Sc4SiPSe2 in P2/m
functional: DFT-r2SCAN
volume: 20.1 Å³ per atom

InCu2Pt6 in P4_2/mnm
functional: DFT-r2SCAN
resistivity times mean free path along worst axis: 16.8 ×10⁻¹⁶ Ω m²